First-principles data

With r2SCAN+rVV10, we obtain for the reaction PH3(g) → PH2* + H* (dissociative adsorption) at neighbouring atoms of two dimers in one row (bare Ge and bare Ge) on clean Si(001)-2×1 (2.36 nm² cell) (remark: this method missed its lab check on barriers; a higher saddle may lie on the way; the adsorbed state is at another site; the path was followed in a higher electronic state) an energy barrier measured from the adsorbed state of 1.05 eV.

With rev-vdW-DF2//r2SCAN+rVV10, we obtain for the etch step (*O)3Si(OH) + HF(g) → (*O)3SiF + H2O(g) (HF replacing OH) on TMS-functionalized amorphous SiO$_2$ with 2.1 O-TMS groups/nm² and 2.1 OH groups/nm² (reaction site: Si, initial bonds to O: 1.60, 1.61, 1.62 and 1.65 Å, bond broken: 1.62 Å, cell area: 1.45 nm²) (remark: r2SCAN+rVV10 missed its lab check on barriers; one patch of a glass that a learned potential made; one site of one small amorphous model) an activation energy E$_a$ with respect to the adsorbed reactant state of 1.06 eV, an E$_{TS}$ (relative to separated reactants) of 0.57 eV and a reverse activation barrier with respect to the adsorbed final state of 1.21 eV.

With ωB97M-V//r2SCAN+rVV10, we obtain for the reaction O-H* + RuCp2 → O-Ru(C5H5)* + CpH (RuCp2 = bis(cyclopentadienyl)ruthenium) on a-Al$_2$O$_3$ with a surface OH coverage of 7.2 per nm² (simulation cell cross-section 1.11 nm²) (remark: r2SCAN+rVV10 missed its lab check on barriers; one patch of a glass that a learned potential made; the slab has a lower form) a reaction barrier from the adsorbed state of 2.37 eV and an apparent activation energy relative to the separated reactants of 1.41 eV.

Calculations on the reaction B-O + NH3 → B-NH2 + H-O of one molecule with one B-O bond in borophosphosilicate glass (Si$_{28}$B$_6$P$_4$O$_{75}$, B:P:Si = 3:2:14) (reaction at the bond whose TS lies lowest of those examined) with rev-vdW-DF2 on r2SCAN+rVV10 geometries (remark: barely checked against measurements; the glass is a bond-switching model; probably about 0.2 eV too low, to judge by coupled cluster on molecules) yield a barrier to reaction from the molecule's energetically most favourable state beside the bond of 1.03 eV.

With RPBE//r2SCAN+rVV10, we obtain for the reaction AcOH → C2H3O2* + H* (by C-H scission; AcOH = acetic acid) on bare Ru(0001) slab (simulation cell cross-section 1.01 nm²) (remark: r2SCAN+rVV10 missed its lab check on barriers) a reaction barrier from the adsorbed state of 1.09 eV and an apparent activation energy relative to the separated reactants of 0.88 eV.

With r2SCAN+rVV10, we obtain for the reaction Mo(PhEt)2 → Mo(PhEt)* + PhEt* (Mo(PhEt)2 = bis(ethylbenzene)molybdenum) at a full inhibitor layer of butanal (bound by butanal → C4H7O* + ½ H2; 5.6 per nm²) on bare TiN(100) (1.78 nm² cell) (remark: not checked against measurements; a structure isn't fully relaxed; a surface atom is drawn up, over an unknown barrier; from a constrained structure, not a true saddle; its electronic state is in doubt; the inhibitors move aside, over an unknown barrier) a reaction barrier from the adsorbed state of 8.01 eV.

With r2SCAN+rVV10, we obtain for the reaction PH2* → PH* + H* (decomposition of an adsorbed fragment; the group's H moves to a surface Ge atom that is three or more bonds from its site, and its P atom bonds to a surface Sn atom that is bonded to its site) at the two atoms of one dimer (Ge-PH2 and Sn-H) on Ge(001)-(2×1), bare except at the reaction site (periodic surface cell, 2.56 nm²) (remark: this method missed its lab check on barriers) an energy barrier of 2.38 eV and a reverse barrier of 2.32 eV.

Calculations on the reaction PH2* → PH* + H* (decomposition of an adsorbed fragment; the group's H moves to a surface Si atom that is three or more bonds from its site, and its P atom bonds to a surface Si atom that is bonded to its site) at neighbouring atoms of two dimers in one row (Si-PH2 and Si-H) on Si(001)-(2×1), bare except at the reaction site (periodic surface cell, 2.36 nm²) with r2SCAN+rVV10 (remark: this method missed its lab check on barriers; a state with two lone dangling bonds may have a lower, spin-polarized form; the reference surface isn't in its lowest form) yield an energy barrier of 0.73 eV and a reverse barrier of 1.88 eV.

Calculations on the reaction Bi (second layer) + Si (top layer) → Bi (top layer) + Si (second layer) (direct exchange between the top two layers; the two bonded atoms swap places directly, with no adatom or vacancy to help) on clean Si(001)-2×1, strained by −3.0% in its plane (2.22 nm² cell) with r2SCAN+rVV10 (remark: not checked against measurements) yield an activation barrier relative to an intermediate of 0.52 eV and a reverse barrier of 1.99 eV.

With rev-vdW-DF2//r2SCAN+rVV10, we obtain for the reaction O-H* + GaEt3 → O-GaEt2* + C2H6 (first ligand exchange) on hydroxylated ZnO (wurtzite) (0001), 5.6 bridging OH/nm^2 (periodic surface cell, 1.08 nm²) (remark: r2SCAN+rVV10 missed its lab check on barriers; the polar slab has an unscreened field) an activation barrier relative to an intermediate of 0.96 eV, a TS energy vs. separated reactants of -0.81 eV and an E$_b$,rev referenced to the adsorbed products of 1.44 eV.

Calculations on the reaction SiH4(g) + H* → SiH3* + H2(g) (exchange with a surface group; the molecule's Si atom gives one of its own H atoms to the leaving group, and takes the surface's) at a surface C atom on H-terminated 4H-SiC(000$\bar{1}$) (slab area 0.98 nm² per cell) with rev-vdW-DF2//r2SCAN+rVV10 (remark: not checked against measurements; a higher saddle may lie on the way; an unconfirmed saddle) yield a reaction barrier with respect to the adsorbed initial state of 2.66 eV, an energy of the transition state with respect to the infinitely separated reactants of 2.48 eV, a reverse activation barrier E$_a$,r with respect to the adsorbed products of 2.78 eV and an effective activation barrier E$_{eff}$ (maximum height of any state above any preceding state, desorption included) of 2.66 eV.

With HSE06-D3(BJ)//r2SCAN+rVV10, we obtain for the ligand transfer F* + Sn(acac)2 → acac* + SnF(acac), which hands acac to the added Al atom (originally bonded to 5 F) on α-AlF$_3$(01$\bar{1}$2) with one extra AlF$_3$ formula unit (1.92 nm^2 surface supercell) (remark: r2SCAN+rVV10 missed its lab check on barriers; a barrierless path may exist; a lower path may exist) an energy barrier from the adsorbed state of 0.18 eV, an E$_{TS}$ relative to the separated reactants of -0.47 eV and a reverse barrier height referenced to the adsorbed products of 1.60 eV.